Simulation summary

| compound | symmetry | theory | result | experiment |
|---|---|---|---|---|
| Hf2CoN | #63 | DFT (r2SCAN) | density 12.95 g/cm³; mean distance to the nearest neighbour 2.322 Å; lattice constant a 3.129 Å; lattice constant b 15.79 Å; lattice constant c 4.464 Å; mean distance from the Co site to its 2 nearest neighbours 2.551 Å | - |
| TiGeO4 | F-43m | DFT (r2SCAN) | density 2.265 g/cm³; mean distance to the nearest neighbour 1.743 Å; mean distance from Ti to its 4 nearest neighbours 1.796 Å; mean distance from Ge to its 4 nearest neighbours 1.732 Å | - |
| MgPbSn4SeS5 | Pm | DFT (PBEsol) | density 5.529 g/cm³; mean distance to the nearest neighbour 2.764 Å; lattice constant a 7.110 Å; lattice constant b 4.050 Å; lattice constant c 9.864 Å; β of the conventional cell 90.47 ° | - |
| MgCd2Zn5S8 | #156 | DFT (r2SCAN) | density 4.049 g/cm³; mean distance to the nearest neighbour 2.368 Å; lattice constant a 3.906 Å; lattice constant c 25.84 Å; mean distance from the S site to its 4 nearest neighbours 2.405 Å | - |
| ZrNb2AlC2 | P63/mmc | DFT (r2SCAN) | density 6.435 g/cm³; mean distance to the nearest neighbour 2.321 Å; lattice constant a 3.183 Å; lattice constant c 19.30 Å; mean distance from the Nb site to its 3 nearest neighbours 2.178 Å | - |
| CdZr | #129 | DFT (r2SCAN) | density 7.743 g/cm³; mean distance to the nearest neighbour 3.088 Å; lattice constant a 3.153 Å; lattice constant c 8.783 Å; mean distance from the Cd site to its 12 nearest neighbours 3.111 Å | a = 3.124, c = 8.75 Å (B11) |
| MoCu6Al | #123 | DFT (r2SCAN) | density 8.373 g/cm³; mean distance to the nearest neighbour 2.535 Å; lattice constant a 4.229 Å; lattice constant c 5.590 Å; mean distance from the Cu site to its 12 nearest neighbours 2.654 Å | - |
| FrInS2 | #15 | DFT (r2SCAN) | density 4.594 g/cm³; mean distance to the nearest neighbour 2.795 Å; lattice constant a 8.045 Å; lattice constant b 12.37 Å; lattice constant c 6.447 Å; β of the conventional cell 115.0 ° | - |
| PtTe | #194 | DFT (PBEsol) | density 12.52 g/cm³; mean distance to the nearest neighbour 2.789 Å; lattice constant a 4.222 Å; lattice constant c 5.547 Å; mean distance from the Pt site to its 8 nearest neighbours 2.796 Å | a = 4.111, c = 5.446 Å (NiAs type) |
| CaLuNi2As2 | #164 | DFT (r2SCAN) | density 7.324 g/cm³; mean distance to the nearest neighbour 2.540 Å; lattice constant a 3.987 Å; lattice constant c 7.941 Å; mean distance from the Lu site to its 12 nearest neighbours 2.962 Å | - |
| WNi4Al3 | #139 | DFT (r2SCAN) | density 8.419 g/cm³; mean distance to the nearest neighbour 2.508 Å; lattice constant a 4.183 Å; lattice constant c 11.26 Å; mean distance from the Ni site to its 8 nearest neighbours 2.521 Å | - |
| titanium diselenide (TiSe2) | #61 | DFT (r2SCAN) | density 5.599 g/cm³; mean distance to the nearest neighbour 2.505 Å; lattice constant a 6.191 Å; lattice constant b 12.28 Å; lattice constant c 6.425 Å; mean distance from the Ti site to its 7 nearest neighbours 2.644 Å | TiSe2 (hexagonal, P-3m1): density 5.26 g/cm³ |